According to transition-state theory on r2SCAN+rVV10, the reaction [C4H10Si]H* + MoCl5 → [C4H10Si]MoCl4* + HCl at a full inhibitor layer of butylsilane (bound by SiH3(nBu) → SiC4H11* + ½ H2; 5.6 per nm²), less one molecule per cell, on clean (100)-oriented TiN surface (supercell area 1.78 nm², p_gas = 10 Pa) (remark: not checked against measurements; a lower path may exist; from a constrained structure, not a true saddle; other bonds change too; the adsorbed precursor is ionized, so this holds only at about one per cell; the true top may be higher; with estimated vibrations) has an Arrhenius activation energy Ea with the adsorbed state as initial state, T = 400 °C of 3.05 eV, a base-10 logarithm of the Arrhenius A factor for reaction from the adsorbed precursor state in s⁻¹ at 400 °C of 10.8 and a log10 of the rate constant from the adsorbed state in s⁻¹ at 400 °C of -12.0. According to transition-state theory on optB88-vdW//r2SCAN+rVV10, the reaction Ru(tmm)(CO)3 → Ru(tmm)(CO)2* + CO* (Ru(tmm)(CO)3 = tricarbonyl(trimethylenemethane)ruthenium) at a full inhibitor layer of octylphosphonic acid (bound by OctPO3H2 → PC8H18O3* + ½ H2; 5.4 per nm²) on clean Cu(111) (supercell area 1.48 nm², p_gas = 10 Pa) (remark: not checked against measurements; a surface atom is drawn up, over an unknown barrier; from a constrained structure, not a true saddle; the final products' energy is unknown; the inhibitors move aside, over an unknown barrier; with estimated vibrations) has a log10 of the net rate per site in s⁻¹ at 150 °C, ignoring competing reactions of -73.0, a log10 of the net rate per site in s⁻¹ at 250 °C, ignoring competing reactions of -59.3 and a log10 of the net rate per site in s⁻¹ at 350 °C, ignoring competing reactions of -49.9. According to transition-state theory on r2SCAN+rVV10, the reaction N-H* + RuCp2 → N-Ru(C5H5)* + CpH (RuCp2 = bis(cyclopentadienyl)ruthenium) on Si(100)-2×1 fully covered by H–Si–Si–NH₂ dimers with the same orientation along the row (supercell area 1.18 nm², p_gas = 10 Pa) (remark: this method missed its lab check on sticking probabilities; a higher saddle may lie on the way; an upper limit; with estimated vibrations) has a log10 of the net rate per site in s⁻¹ at 150 °C, ignoring competing reactions of -18.1, a log10 of the net rate per site in s⁻¹ at 250 °C, ignoring competing reactions of -14.5, a log10 of the net rate per site in s⁻¹ at 350 °C, ignoring competing reactions of -12.0 and a log10 of the net rate per site in s⁻¹ at 450 °C, ignoring competing reactions of -10.2. According to transition-state theory on rev-vdW-DF2//r2SCAN+rVV10, tricarbonyl(trimethylenemethane)ruthenium adsorbed on a full inhibitor layer of 1,3-diisopropylimidazol-2-ylidene (bound by IiPr + H* → C9H17N2*; 0.7 per nm²) on methylated a-SiO₂ slab modeling SiOCH, bearing 2.8 Si-CH₃ groups and 1.4 OH groups per nm² (supercell area 1.45 nm², p_gas = 10 Pa) (remark: not checked against measurements; one patch of a glass that a learned potential made; the slab may have a lower form; with estimated vibrations) has a log10 θeq of the intact molecule at 250 °C, neglecting reactions of -9.5. At the transition-state theory on ωB97M-V//r2SCAN+rVV10 level, the reaction Ru(tmm)(CO)3 → RuC7H6O3* (in which its C bonds to the surface's O; Ru(tmm)(CO)3 = tricarbonyl(trimethylenemethane)ruthenium) on unpassivated a-HfO₂ slab without adsorbates (supercell area 1.19 nm², p_gas = 10 Pa) (remark: r2SCAN+rVV10 missed its lab check on sticking probabilities; one patch of a glass that a learned potential made; the adsorbed molecule has a nearly broken bond) shows an Arrhenius activation energy Ea with the adsorbed state as initial state, T = 250 °C of 0.41 eV, a log10 of the rate constant from the adsorbed state in s⁻¹ at 250 °C of 8.7 and a log10 of the forward turnover frequency in s⁻¹ at 250 °C, neglecting the reverse reaction of 4.1. According to transition-state theory on r2SCAN+rVV10, tris(dimethylamino)silane adsorbed on a full inhibitor layer of butanethiol (bound by BuSH → C4H9S* + ½ H2; 5.7 per nm²) on clean Ru(0001) (supercell area 1.57 nm², p_gas = 10 Pa) (remark: not checked against measurements; with estimated vibrations) has a log10 θeq of the intact molecule at 250 °C, neglecting reactions of -9.9. At the r2SCAN+rVV10 level, tricarbonyl(cycloheptatriene)molybdenum adsorbed on a full inhibitor layer of butanethiol (bound by BuSH → C4H9S* + ½ H2; 6.1 per nm²) on bare W(110) (1.48 nm² cell) (remark: its electronic state is in doubt) shows a d_min(H_molecule–C_inhibitor) of 2.73 Å, a Δz of the precursor's Mo from the undisturbed layer's top heavy atom, positive above it of 3.9 Å and a net charge of the adsorbed molecule by Bader charge analysis of -0.13 e. At the transition-state theory on r2SCAN+rVV10 level, MoCl5 adsorbed on a full inhibitor layer of octylphosphonic acid (bound by OctPO3H2 → PC8H18O3* + ½ H2; 5.9 per nm²), less one molecule per cell, on bare Mo(110) (1.54 nm² cell) (remark: not checked against measurements; each molecule is taken to wait as the bound ion; the adsorbed precursor is ionized, so this holds only at about one per cell; the reference layer relaxed to a lower form; with estimated vibrations) shows an activation energy of non-dissociative desorption at 400 °C (Arrhenius) of 1.47 eV, a log10 of the prefactor of molecular desorption in s⁻¹ at 400 °C of 16.8, a base-10 logarithm of the rate constant for desorption of the intact molecule in s⁻¹ at 250 °C of 2.7, a base-10 logarithm of the rate constant for desorption of the intact molecule in s⁻¹ at 400 °C of 5.9 and a base-10 logarithm of the rate constant for desorption of the intact molecule in s⁻¹ at 550 °C of 7.8. According to r2SCAN+rVV10, the reaction N-H* + Hf(NMe2)4 → N-Hf(NMe2)3* + HNMe2 (Hf(NMe2)4 = tetrakis(dimethylamido)hafnium) at a full inhibitor layer of (3-aminopropyl)triethoxysilane (bound by APTES → SiC9H22NO3* + H*; 1.7 per nm²) on amorphous Si₃N₄ with 4.3 NH₂ and 4.3 NH per 100 Å² of surface (1.16 nm² supercell) (remark: not checked against measurements; an unconfirmed saddle; its edge-sharing tetrahedra may be unusually reactive; one patch of a glass that a learned potential made; the reference layer relaxed to a lower form; the slab has a lower form) has a transition-state energy relative to the separated reactants of -0.05 eV, a ΔE‡ (from the adsorbed state) of 0.91 eV and a ΔETS, inhibited minus uninhibited surface, each at its best site of 0.86 eV.